First-principles data

compound  symmetry  case  method  result
15R-SiC  -  +1% biaxial strain in the (0001) plane  MEAM (force field)  E_strain 3.843 meV atom⁻¹; avg. in-plane stress (+ = tension) 5.879 GPa
TiReGe  P-62m  +2% uniaxial strain along [11-20], other dimensions held  SevenNet-0 (machine-learned potential)  E_strain 4.613 meV atom⁻¹; uniaxial normal stress (compression negative) 4.647 GPa
PdAu4  C2/m  -1.5% biaxial strain in the (010) plane  MACE-MPA-0 (machine-learned potential)  E_strain 3.399 meV atom⁻¹; avg. in-plane stress (+ = tension) -2.013 GPa
ordered In0.75Ga0.25Se  P3m1  -1% biaxial strain in the (0001) plane  PBE+D3(BJ)  E_strain 1.763 meV atom⁻¹; avg. in-plane stress (+ = tension) -0.871 GPa
ordered In0.5Ga0.5N  P3m1  +2% biaxial strain in the (0001) plane  PBEsol  E_strain 8.889 meV atom⁻¹; avg. in-plane stress (+ = tension) 5.598 GPa
CoCuAl2  P4/mmm  +3% uniaxial strain along [001], other dimensions held  MACE-MPA-0 (machine-learned potential)  E_strain 5.951 meV atom⁻¹; uniaxial normal stress (compression negative) 4.880 GPa
dolomite-type Mg0.5Cd0.5CO3  R-3  +5.4% shear strain between [1-100] and [0001]  WC  E_strain 4.092 meV atom⁻¹; shearing stress 2.307 GPa
ordered In0.5Ga0.5S0.5Se0.5  P-3m1  +1.2% biaxial strain in the (0001) plane  PET-MAD-S 1.6+D3(BJ) (machine-learned potential)  E_strain 2.305 meV atom⁻¹; avg. in-plane stress (+ = tension) 1.188 GPa
BaCaNb2O6  P4/mmm  +0.75% uniaxial strain along [100]  PBEsol  E_strain 0.603 meV atom⁻¹; uniaxial normal stress (compression negative) 2.031 GPa
BaPt2S3  P4_12_12  +0.8% biaxial strain in the (001) plane  PET-OMAD-S (machine-learned potential)  E_strain 0.758 meV atom⁻¹; avg. in-plane stress (+ = tension) 0.646 GPa
ZnSe  -  +1% biaxial strain in the (111) plane  PBEsol+D3(BJ)  E_strain 1.579 meV atom⁻¹; avg. in-plane stress (+ = tension) 1.143 GPa
BiSbTe3  -  sheet, +2.4% biaxial strain in its plane  MACE-MPA-0 (machine-learned potential)  E_strain 7.422 meV atom⁻¹; average in-plane stress σ2D (+ tensile, − compressive) 1.420 N/m
Cs4BiTaF12  P-3m1  -3% uniaxial strain along [1-100], other dimensions held  SevenNet-0+D3(BJ) (machine-learned potential)  E_strain 1.613 meV atom⁻¹; uniaxial normal stress (compression negative) -0.813 GPa
WMoO6  Pm  +1.5% shear strain between [100] and [010]  rev-vdW-DF2  E_strain 0.645 meV atom⁻¹; shearing stress 1.090 GPa
Rb3CuO2  R-3c  +1.5% shear strain between [0001] and [11-20]  PET-OMAD-S (machine-learned potential)  E_strain 0.170 meV atom⁻¹; shearing stress 0.157 GPa
wurtzite BN  -  -0.8% uniaxial strain along [11-20]  PET-OMAD-S (machine-learned potential)  E_strain 0.990 meV atom⁻¹; uniaxial normal stress (compression negative) -6.813 GPa